Calculated properties

crystal & theory & shortest bond from adsorbate C to surface Ir [Å] & longest C-C bond length within the adsorbate [Å] & C-H bond length within the adsorbate [Å] \\
\hline
CCCHCHCC adsorbed on Ir(100) & rev-vdW-DF2 & 2.02 & 1.48 & 1.10 \\